MS0 run on YbAsO4 (space group I41/amd), -3% uniaxial strain along [001] finished: electron effective mass = 0.42 m0
MGGAC run on cubic hafnium(IV) nitride, +2.4% uniaxial strain parallel to [111] finished: electron effective mass = 0.42 m0
rVV10 run on monoclinic CF₂OS (space group P2₁/c, #14) finished: electron effective mass = 3.40 m0
r2SCAN+D3(BJ) run on triclinic C₉H₅N (space group P1̄, #2), under biaxial strain of +1.5% in the (010) plane (remark: doubtful: the cell may not be fully relaxed) finished: electron effective mass = 2.36 m0
r2SCAN+D3(BJ) run on monoclinic C₆H₄BBrO₂ (space group C2/c, #15), under biaxial strain of -2.25% in the (001) plane finished: electron effective mass = 1.43 m0
TASK run on triclinic H₃Se₂ (space group P1, #1), at p = 4 GPa finished: electron effective mass = 0.33 m0
LDA run on fergusonite YNbO4 (space group C2/c), +1.12% shear strain between [100] and [010] finished: electron effective mass = 1.21 m0
TASK run on monoclinic C₈H₃₂B₆CrO₂ (space group P2₁/c, #14) (remark: not the ground state; doubtful: the run may have ended in a false, metastable or unconverged electronic or spin state) finished: electron effective mass = 8.78 m0
PBEsol run on monoclinic Na₅HF₄ (space group C2/m, #12) finished: electron effective mass = 0.70 m0
HSE06+D3 run on orthorhombic C₁₃H₁₆Ru (space group P2₁2₁2₁, #19), at p = 2 GPa finished: electron effective mass = 3.26 m0
GLLB-SC run on magnesium chloride (MgCl₂), freestanding sheet, ε_biax = +0.5% in plane finished: electron effective mass = 0.42 m0
rev-vdW-DF2 run on hexagonal Ge2Bi2Te5 (space group P-3m1) finished: electron effective mass = 0.13 m0
PBEsol run on Na2Au2SeS5 (space group C2) (remark: doubtful) finished: electron effective mass = 0.48 m0
r²SCAN run on orthorhombic Li₆TaBiO₈ (space group Fmm2, #42), -1% uniaxial strain parallel to [010] finished: electron effective mass = 1.09 m0
LDA run on orthorhombic NaSb₃O₄Br₂ (space group Amm2, #38) finished: electron effective mass = 0.58 m0
r2SCAN+D3(BJ) run on orthorhombic Zr₄N₄BrClI₂ (space group Ama2, #40) finished: electron effective mass = 0.49 m0
PBEsol run on CaSi2O5 (space group Cmcm) finished: electron effective mass = 0.53 m0
HSE06 run on monoclinic BaSiSe₃ (space group C2/m, #12) finished: electron effective mass = 0.70 m0
LDA run on rhombohedral MgPb₄S₅ (space group R3̄m, #166) (remark: doubtful: the gap is so narrow that the bands may be inverted) finished: electron effective mass = 0.25 m0
r2SCAN+D3(BJ) run on trigonal In₃GaSe₄ (space group P3m1, #156), under uniaxial strain of -2.4% in the [112̄0] direction, other dimensions fixed finished: electron effective mass = 0.13 m0
PBEsol run on trigonal SrPbMgH₆ (space group P3m1, #156) finished: electron effective mass = 0.27 m0
AM05 run on RbMgAuTe2 (space group Cmme) (remark: doubtful) finished: electron effective mass = 0.34 m0
LDA run on orthorhombic Sn₃GeO₈ (space group Pmmm, #47), under biaxial strain of +1% in the (010) plane finished: electron effective mass = 0.14 m0
HSE06 run on rhombohedral Ca₄P₂HBr (space group R3̄m, #166) finished: electron effective mass = 0.57 m0